Computed values

According to PBEsol on r2SCAN geometries, Cd migration by the vacancy mechanism in Nb (space group Im-3m) (on Nb's site, paired with a vacancy of Nb) (remark: not checked against measurements) has a migration barrier (in all three dimensions) of 0.70 eV, a top of the highest hop in which the guest moves (above the lowest guest-vacancy pair) of 0.66 eV and a solute-vacancy binding energy (positive if they attract) of 0.24 eV. At the optB86b-vdW on r2SCAN geometries level, W migration by the vacancy mechanism in ZrSi2 (space group Cmcm) (on Zr's site, paired with a vacancy of Zr, axes c < a < b) (remark: not checked against measurements; an upper bound; activation energies built on it missed their lab check) shows a migration barrier (along [100]) of 4.74 eV, a upper bound on the migration barrier (within the (010) plane) of 4.96 eV and a top of the highest hop in which the guest moves (above the lowest guest-vacancy pair) of 4.36 eV. At the PBEsol on r2SCAN geometries level, vacancy-mediated migration of Sb in Ag (space group Fm-3m, no. 225) (on Ag's site, paired with a vacancy of Ag) (remark: not checked against measurements) shows a migration barrier (in all three dimensions) of 0.75 eV, a top of the highest hop in which the guest moves (above the lowest guest-vacancy pair) of 0.59 eV and a solute-vacancy binding energy (positive if they attract) of 0.14 eV. At the optB86b-vdW on r2SCAN geometries level, Cd migration by the interstitial mechanism in TiSi2 (space group Cmcm) (axes a < c < b) (remark: not checked against measurements) shows a migration barrier (along [100]) of 1.31 eV, a migration barrier (within the (010) plane) of 1.45 eV, a upper bound on the migration barrier (in all three dimensions) of 1.80 eV, a solution energy at the highest saddle (against bulk Cd) of 6.85 eV, an energy of the true interstitial above the lowest form, where it takes a host atom's site of 0.91 eV and a migration barrier as a true interstitial, never resting on a host atom's site of 1.50 eV. According to optB86b-vdW on r2SCAN geometries, N-vacancy-assisted migration of N-site Zn in TaTiN2 (space group I41/amd, no. 141) (an ordered alloy) (remark: not checked against measurements; activation energies built on it missed their lab check) has a migration barrier (along [010]) of 2.74 eV, a upper bound on the migration barrier (in all three dimensions) of 2.77 eV and a top of the highest hop in which the guest moves (above the lowest guest-vacancy pair) of 1.74 eV. According to DFT (PBEsol), B-vacancy-assisted migration of B-site Zn in BN (space group F-43m, no. 216) (path: the lowest for long-range travel, charge -4) (remark: the pair may not be bound; not checked against measurements) has a migration barrier of 3.04 eV, a migration volume (positive if pressure raises the barrier) of 0.5 Å³, a slope of the migration barrier with tensile biaxial strain in the (001) plane (minimum over orientations) of -138 meV/%, a slope of the migration barrier with tensile biaxial strain in the (001) plane (maximum over orientations) of 156 meV/%, a slope of the migration barrier with tensile strain under uniaxial stress along [110] (minimum over orientations) of -87 meV/% and a slope of the migration barrier with tensile strain under uniaxial stress along [110] (maximum over orientations) of 84 meV/%. At the RPBE on r2SCAN geometries level, vacancy-mediated migration of K in TaB2 (space group P6/mmm, no. 191) (on Ta's site, paired with a vacancy of Ta) (remark: not checked against measurements; activation energies built on it missed their lab check) shows a migration barrier (within the (001) plane) of 6.18 eV, a upper bound on the migration barrier (in all three dimensions) of 8.46 eV and a top of the highest hop in which the guest moves (above the lowest guest-vacancy pair) of 3.45 eV. At the DFT (PBEsol) level, diffusion of the interstitial O along the coincidence interface of Si-terminated CoSi2(111) with Si-terminated 3C-SiC(111) (matched at 9:13 surface cells, rotated by 13.9°, SiC strained by 1.5% and 1.5%) (remark: the same calculation in r2SCAN missed its lab check; an idealized interface; some host atoms leave their sites in the lowest form) shows a migration barrier (along [-101]) of 2.25 eV, a migration barrier (along [1-21]) of 2.25 eV, a migration barrier in the easiest direction minus the bulk's of 1.36 eV and a migration barrier in the easiest direction minus the bulk's, plus the segregation energy of -0.48 eV. At the RPBE level, diffusion of the pair of substitutional B and a vacancy on Si sites along the (103)[010] symmetric tilt grain boundary in C11b WSi2 (remark: not checked against measurements) shows a migration barrier (along [010]) of 1.61 eV, a migration barrier (along [-301]) of 2.22 eV, a migration barrier in the easiest direction minus the bulk's of 0.97 eV and a migration barrier in the easiest direction minus the bulk's, plus the segregation energy of -0.77 eV. According to RPBE, diffusion of the interstitial N along the coincidence interface of tetragonal MoSi2(110) with N-terminated TiN(111) (matched at 4:9 surface cells, rotated by 0.1°, TiN strained by 0.9% and 0.6%) (remark: the same calculation in r2SCAN missed its lab check; an idealized interface) has a migration barrier (along [-111]) of 1.38 eV, a migration barrier (in the plane, perpendicular to [-111]) of 1.38 eV, a migration barrier in the easiest direction minus the bulk's of 0.51 eV and a migration barrier in the easiest direction minus the bulk's, plus the segregation energy of -2.40 eV. At the PBEsol on r2SCAN geometries level, vacancy-mediated migration of Na in AlRh (space group Pm-3m, no. 221) (on Al's site, paired with a vacancy of Al) (remark: not checked against measurements; an upper bound; activation energies built on it missed their lab check) shows a migration barrier (in all three dimensions) of 2.09 eV and a top of the highest hop in which the guest moves (above the lowest guest-vacancy pair) of 1.64 eV. According to DFT (r2SCAN), vacancy-mediated migration of Ag in NbSi2 (space group P6222, no. 180) (on Si's site, paired with a vacancy of Si) (remark: not checked against measurements; activation energies built on it missed their lab check) has a migration barrier (along [001]) of 1.01 eV, a upper bound on the migration barrier (in all three dimensions) of 1.24 eV and a top of the highest hop in which the guest moves (above the lowest guest-vacancy pair) of 0.51 eV. According to PBEsol on r2SCAN geometries, vacancy-mediated migration of Bi in IrO2 (space group P42/mnm, no. 136) (on Ir's site, paired with a vacancy of Ir) (remark: not checked against measurements; activation energies built on it missed their lab check) has a migration barrier (along [001]) of 4.81 eV, a upper bound on the migration barrier (in all three dimensions) of 4.81 eV and a top of the highest hop in which the guest moves (above the lowest guest-vacancy pair) of 2.95 eV. According to PBEsol on r2SCAN geometries, Ge migration by the interstitial mechanism in Ti2CN (space group I41/amd) (an ordered alloy) (remark: not checked against measurements) has a migration barrier (along [100]) of 2.21 eV, a migration barrier (within the (001) plane) of 3.13 eV, a migration barrier (in all three dimensions) of 3.25 eV, a solution energy at the highest saddle (against bulk Ge) of 10.70 eV, an energy of the true interstitial above the lowest form, where it takes a host atom's site of 1.42 eV and a migration barrier as a true interstitial, never resting on a host atom's site of 0.79 eV. At the DFT (PBEsol) level, diffusion of the pair of substitutional Mo and a vacancy on Al sites along the Σ5 (310)[001] symmetric tilt grain boundary in L12 Al3Sc (remark: not checked against measurements) shows a migration barrier (along [001]) of 2.72 eV, a migration barrier (along [1-30]) of 4.11 eV, a migration barrier in the easiest direction minus the bulk's of 0.76 eV and a migration barrier in the easiest direction minus the bulk's, plus the segregation energy of -1.76 eV. According to PBEsol on r2SCAN geometries, Nb migration by the interstitial mechanism in RhSi (space group Pnma) (axes b < a < c) (remark: not checked against measurements) has a migration barrier (along [010]) of 1.33 eV, a migration barrier (in all three dimensions) of 1.81 eV, a solution energy at the highest saddle (against bulk Nb) of 5.18 eV, an energy of the true interstitial above the lowest form, where it takes a host atom's site of 0.77 eV and a migration barrier as a true interstitial, never resting on a host atom's site of 0.57 eV. According to DFT (r2SCAN), vacancy-mediated migration of Ca in Ti3SiC2 (space group P63/mmc, no. 194) (on Si's site, paired with a vacancy of Si) (remark: not checked against measurements; activation energies built on it missed their lab check) has a migration barrier (within the (001) plane) of 0.87 eV and a top of the highest hop in which the guest moves (above the lowest guest-vacancy pair) of 0.85 eV. At the DFT (PBEsol) level, interstitial Ar (Ar_i) diffusion in wurtzite BeO (space group P63mc, no. 186) (path: the lowest for long-range travel, charge 0) (remark: not checked against measurements) shows a migration barrier of 1.12 eV. According to PBEsol on r2SCAN geometries, vacancy-mediated migration of Pd in TaC (space group Fm-3m, no. 225) (on C's site, paired with a vacancy of C) (remark: not checked against measurements; activation energies built on it missed their lab check) has a migration barrier (in all three dimensions) of 3.20 eV and a top of the highest hop in which the guest moves (above the lowest guest-vacancy pair) of 2.78 eV. According to DFT (r2SCAN), vacancy-mediated migration of Os in Al3Ru2 (space group I4/mmm, no. 139) (on Ru's site, paired with a vacancy of Ru) (remark: not checked against measurements; an upper bound; activation energies built on it missed their lab check) has a migration barrier (within the (001) plane) of 3.32 eV, a upper bound on the migration barrier (in all three dimensions) of 7.31 eV and a top of the highest hop in which the guest moves (above the lowest guest-vacancy pair) of 3.12 eV. At the DFT (PBEsol) level, diffusion of the pair of substitutional Mn and a vacancy on Al sites in bulk CsCl-type IrAl (remark: not checked against measurements) shows a migration barrier of 3.12 eV. According to DFT (r2SCAN), vacancy-mediated migration of Sc in NiSi2 (space group Fm-3m, no. 225) (starting from Sc on Ni's site and a vacancy of Ni, whose lowest pair has Sc moved to Si's site) (remark: not checked against measurements; an upper bound; activation energies built on it missed their lab check) has a migration barrier (in all three dimensions) of 3.74 eV and a top of the highest hop in which the guest moves (above the lowest guest-vacancy pair) of 1.67 eV. According to PBEsol on r2SCAN geometries, Ag migration by the vacancy mechanism in MoC (space group P-6m2) (on Mo's site, paired with a vacancy of Mo) (remark: not checked against measurements; activation energies built on it missed their lab check) has a migration barrier (within the (001) plane) of 3.46 eV, a upper bound on the migration barrier (in all three dimensions) of 3.80 eV and a top of the highest hop in which the guest moves (above the lowest guest-vacancy pair) of 2.66 eV. At the DFT (r2SCAN) level, Ag migration by the vacancy mechanism in IrSi (space group Pnma) (on Ir's site, paired with a vacancy of Ir, axes b < a < c) (remark: not checked against measurements; an upper bound; activation energies built on it missed their lab check) shows a migration barrier (along [010]) of 3.29 eV, a upper bound on the migration barrier (within the (001) plane) of 3.51 eV, a upper bound on the migration barrier (in all three dimensions) of 3.53 eV and a top of the highest hop in which the guest moves (above the lowest guest-vacancy pair) of 2.52 eV. At the DFT (r2SCAN) level, diffusion of the Co vacancy along the coincidence interface of Si-terminated CoSi2(111) with N-terminated wurtzite AlN(000-1) (matched at 9:13 surface cells, rotated by 13.9°, AlN strained by 0.7% and 0.7%) (remark: this method missed its lab check; an idealized interface) shows a migration barrier (along [1-21]) of 2.26 eV, a migration barrier in the easiest direction minus the bulk's of -0.37 eV and a migration barrier in the easiest direction minus the bulk's, plus the segregation energy of -1.63 eV. At the RPBE level, diffusion of the pair of substitutional Cu and a vacancy on Si sites along the Σ11 (113)[1-10] symmetric tilt grain boundary in fluorite CoSi2 (remark: not checked against measurements; a lower path may exist) shows a migration barrier (along [33-2]) of 2.18 eV. At the RPBE on r2SCAN geometries level, vacancy-mediated migration of Ti in NbB2 (space group P6/mmm, no. 191) (on Nb's site, paired with a vacancy of Nb) (remark: not checked against measurements; activation energies built on it missed their lab check) shows a migration barrier (within the (001) plane) of 5.94 eV, a upper bound on the migration barrier (in all three dimensions) of 8.13 eV and a top of the highest hop in which the guest moves (above the lowest guest-vacancy pair) of 4.94 eV. At the DFT (r2SCAN) level, vacancy-mediated migration of Os in Al (space group Fm-3m, no. 225) (on Al's site, paired with a vacancy of Al) (remark: not checked against measurements) shows a migration barrier (in all three dimensions) of 2.38 eV, a top of the highest hop in which the guest moves (above the lowest guest-vacancy pair) of 2.38 eV and a solute-vacancy binding energy (positive if they attract) of -0.03 eV. At the DFT (r2SCAN) level, interstitial Ga (Ga_i) diffusion in V2N (space group P-31m, no. 162) (remark: not checked against measurements) shows a migration barrier (within the (001) plane) of 1.90 eV, a migration barrier (in all three dimensions) of 2.77 eV and a solution energy at the highest saddle (against bulk Ga) of 6.88 eV. According to hybrid DFT (HSE06), interstitial Co (Co_i) diffusion in cubic ZnS (path: the lowest for long-range travel, charge +1) (remark: not checked against measurements) has a migration barrier of 0.60 eV, a migration volume (positive if pressure raises the barrier) of 6.6 Å³, a slope of the migration barrier with tensile biaxial strain in the (001) plane (minimum over orientations) of -37 meV/%, a slope of the migration barrier with tensile biaxial strain in the (001) plane (maximum over orientations) of -20 meV/%, a slope of the migration barrier with tensile strain under uniaxial stress along [110] (minimum over orientations) of -29 meV/% and a slope of the migration barrier with tensile strain under uniaxial stress along [110] (maximum over orientations) of -5 meV/%. At the optB86b-vdW on r2SCAN geometries level, vacancy-mediated migration of Y in WC (space group P-6m2, no. 187) (on W's site, paired with a vacancy of W) (remark: not checked against measurements; activation energies built on it missed their lab check) shows a migration barrier (within the (001) plane) of 4.29 eV, a upper bound on the migration barrier (in all three dimensions) of 4.41 eV and a top of the highest hop in which the guest moves (above the lowest guest-vacancy pair) of 1.36 eV. According to DFT (r2SCAN), vacancy-mediated migration of Sn in HfN (space group Fm-3m, no. 225) (on Hf's site, paired with a vacancy of Hf) (remark: not checked against measurements; activation energies built on it missed their lab check) has a migration barrier (in all three dimensions) of 3.82 eV and a top of the highest hop in which the guest moves (above the lowest guest-vacancy pair) of 1.23 eV.